First-principles data

DD-PBE0 on HSE06 geometries gives the N_{i}–Ga_{Al} complex in AlN (charge +1, spin 1, about Cs symmetry, nucleus: N with 3 Al at 1.87 to 1.91 Å and 1 Ga at 1.89 Å, 2.85 Å from the atom with the most spin, mean of 2 alike) an isotropic ¹⁴N hfcc of 2.93 MHz, a ¹⁴N anisotropic hyperfine constant b (A∥ = a + 2b) of 0.94 MHz, a quadrupolar coupling constant C_Q for nitrogen-14 of 1.19 MHz and a net spin within the atom's Voronoi cell of 0.032 electrons. DD-PBE0 on HSE06 geometries predicts that the point defect Re_{Ga} in GaN (charge +3, spin 1/2, about Cs symmetry, nucleus: N with 1 Re at 1.86 Å and 3 Ga at 2.06 to 2.14 Å, 1.86 Å from the atom with the most spin) has an isotropic ¹⁴N hfcc of -1.59 MHz, a ¹⁴N anisotropic hyperfine constant b (A∥ = a + 2b) of 2.73 MHz and a net spin within the atom's Voronoi cell of 0.041 electrons. DD-PBE0 on HSE06 geometries predicts that the B_{N}–B_{N} complex in h-BN (P63/mmc) (at the measured lattice, charge -1, spin 1/2, about Cs symmetry, nucleus: N with 3 B at 1.46 to 1.51 Å, 2.74 Å from the atom with the most spin, mean of 2 alike) has an isotropic ¹⁴N hfcc of 0.60 MHz, a ¹⁴N anisotropic hyperfine constant b (A∥ = a + 2b) of 0.57 MHz, a quadrupolar coupling constant C_Q for nitrogen-14 of -0.30 MHz and a net spin within the atom's Voronoi cell of 0.010 electrons. DD-PBE0 on HSE06 geometries gives the P_{Si}–Hf_{Si} complex in β-N4Si3 (P63/m) (charge 0, spin 1/2, about C1 symmetry, nucleus: N with 1 P at 1.57 Å, 1 Si at 1.72 Å and 1 Hf at 2.04 Å, 2.04 Å from the atom with the most spin) (remark: this charge is never the stable one) an isotropic ¹⁴N hfcc of 21.4 MHz, a ¹⁴N anisotropic hyperfine constant b (A∥ = a + 2b) of 0.81 MHz, a quadrupolar coupling constant C_Q for nitrogen-14 of 2.50 MHz and a net spin within the atom's Voronoi cell of 0.055 electrons. DD-PBE0 on HSE06 geometries gives N on P's site next to O on P's site in zinc-blende GaP (F-43m) (charge 0, spin 1/2, about Cs symmetry, nucleus: N with 4 Ga at 2.02 to 2.05 Å, part of the defect, 2.05 Å from the atom with the most spin) an isotropic ¹⁴N hfcc of 36.5 MHz, a ¹⁴N anisotropic hyperfine constant b (A∥ = a + 2b) of 3.07 MHz, a quadrupolar coupling constant C_Q for nitrogen-14 of -0.34 MHz and a net spin within the atom's Voronoi cell of 0.077 electrons.